We ran GGA-PBEsol on the band of the skeletal bend at N bonded to two C and Mo (mixed with the skeletal bend at Mo bonded to three N and O; one mode per cell) at the reacting site after the step O-H* + Mo(NtBu)2(NMe2)2 → O-Mo(NtBu)2(NMe2)* + HNMe2 on OH-terminated α-cristobalite SiO<sub>2</sub>(101) with 4.9 single Si-OH groups per nm² (lateral cell size 1.6 nm²) (remark: not checked against measurements; the product may have lower forms; rough, from few k-points) and found that its in-plane IR intensity per cell (x + y) is 1.0 km/mol. We ran GGA-PBEsol on the band of the Si-H stretch of SiH bonded to three Si (4 modes per cell) at the reacting site before the step Si-H* + RuCp2 → Si-Ru(C5H5)* + CpH on Si(100)-(2×1), with one H on each dimer atom (1.2 nm² cell) (remark: not checked against measurements; rough, from few k-points) and found that its in-plane IR intensity per cell (x + y) is 75 km/mol. When the band of the N-H stretch of weakly hydrogen-bonded NH bonded to two Si (2 modes per cell) at the reacting site before the step N-H* + SiH2I2 → N-SiH2I* + HI on β-Si<sub>3</sub>N<sub>4</sub>(0001) with 6.0 NH<sub>2</sub>/nm² and 6.0 NH/nm² (lateral cell size 1.5 nm²) is calculated with GGA-PBEsol (remark: not checked against measurements), the surface-normal component of the infrared intensity per cell is 37 km/mol.